Computed values

Formula; Functional; Remark; Static dielectric constant
64.1SiO₂-25.4ZrO₂-10.5B₂O₃ glass (mol%); r²SCAN; a learned potential made the glass; 6.18